Simulation summary

ordered In₀.₂Ga₀.₈Sb [R3m, no. 160], Mg-for-Ga substitution (Mg_Ga) / the study of a defect (r2SCAN+rVV10, against HSE06's band edges) / defect's formation energy in mid-gap, under the growth that favours it: 0.25 eV
ordered CuInTe₀.₅S₁.₅ [C2, no. 5], interstitial Zn atom (Znᵢ) / the study of a defect (r2SCAN, against HSE06's band edges) / defect's formation energy in mid-gap, under the growth that favours it: 2.06 eV / interstitial's formation energy in mid-gap, from its element: 1.15 eV
Y₃BiO₆ [R3̄, no. 148], Ni-for-Y substitution (Ni_Y) / the study of a defect (r2SCAN, against HSE06's band edges) / defect's formation energy in mid-gap, under the growth that favours it: 0.27 eV
Bi2Mo3O12 [P21/c], Pd on Bi's site / the study of a defect (r2SCAN, against HSE06's band edges) / defect's formation energy in mid-gap, under the growth that favours it: 1.78 eV